Simulation summary

ordered Ga0.5Al0.5Sb0.25As0.75 (space group Amm2), As_Sb^×, pure-element reservoirs, 48-atom supercell / SevenNet-l3i5 (machine-learned potential) / E_f -0.70 eV